r²SCAN gives BaNb<sub>2</sub>O<sub>4</sub> (P2<sub>1</sub>2<sub>1</sub>2<sub>1</sub>, orthorhombic) a volume of 14.3 Å3/atom.
r²SCAN gives ordered BaTe<sub>0.5</sub>Se<sub>2.5</sub> (Pmmn, orthorhombic) a calculated electronic band gap of 1.36 eV.
HSEsol predicts that Y<sub>7</sub>Cu<sub>16</sub>Sc<sub>8</sub>BTe<sub>32</sub> (Cm, monoclinic) has a calculated electronic band gap of 0.56 eV.
HSE06 predicts that La<sub>10</sub>Bi<sub>8</sub>O<sub>27</sub> (P1, triclinic) has an E<sub>form</sub> of -2.50 eV/atom.
r²SCAN gives a (1 1 -2)-oriented surface of Zr<sub>4</sub>W<sub>3</sub>Mo<sub>3</sub>Re<sub>2</sub> (C2/m, monoclinic) a surface energy σ of 3.08 J m⁻².
r2SCAN+rVV10 gives Cs<sub>2</sub>HgSnS<sub>4</sub> (P2/c, monoclinic) an E<sub>form</sub> of -0.89 eV/atom.
r²SCAN predicts that Li<sub>2</sub>La<sub>8</sub>Si<sub>6</sub>O<sub>25</sub> (P3, trigonal) has a hole self-trapping energy of 0.89 eV and a depth of the in-gap state of the self-trapped hole of 2.42 eV.
r²SCAN gives a (0 0 1)-oriented surface of GdAl<sub>23</sub>Si<sub>6</sub>O<sub>48</sub> (Pm, monoclinic) a surface energy σ of 0.85 J m⁻².
r2SCAN+rVV10 predicts that Cs2C14As3 (P-1) (remark: the magnetic order is undecided) has a magnetic moment of 0.02 μ_B/atom.
r²SCAN predicts that Sr<sub>4</sub>Zn<sub>3</sub>Si<sub>20</sub> (Pm-3n, cubic) has a magnetic moment of 0.00 μ_B/atom.
r²SCAN predicts that a (0 0 1)-oriented surface of Tl<sub>2</sub>HfO<sub>3</sub> (Pnma, orthorhombic) has a surface energy σ of 0.25 J m⁻².
r2SCAN+U+rVV10 gives WMoO6 (P21/c) a calculated electronic band gap of 1.97 eV.